Calculated properties

formula, symmetry, method, result
Li2Co2GeO5, P-1, r2SCAN+U, ΔHf -1.80 eV per atom
BeCN2, "R3m, rhombohedral", r2SCAN+rVV10, ρ_calc 2.28 g/cc; cohesive energy per atom 5.81 eV per atom
ScIr2Si2, "P4/nmm, tetragonal", DFT (r2SCAN), ρ_calc 10.20 g/cc; decomposition energy (negative if stable) 26 meV per atom; cohesive energy per atom 6.55 eV per atom; DOS at the Fermi level 0.44 per eV per atom
CaCu2TeBr2, "P-3m1, trigonal", HSEsol, theoretical Eg 0.00 eV